diffusion of the substitutional Ru–V_Al complex along the [1-10]-axis Σ3 (112) symmetric tilt grain boundary of RhAl (CsCl type) by r2SCAN meta-GGA (remark: not checked against measurements; the defect's lowest form includes an antisite, and might come apart; a path might leave an antisite behind; not relaxed in its magnetic state) => migration barrier (along [11-1]) 2.76 eV
cubic Y<sub>2</sub>O<sub>3</sub>, Y-vacancy-assisted migration of Y-site Zn, path: the lowest for long-range travel, charge -4 by HSE06 hybrid DFT (remark: the pair may not be bound; not checked against measurements) => migration barrier 2.52 eV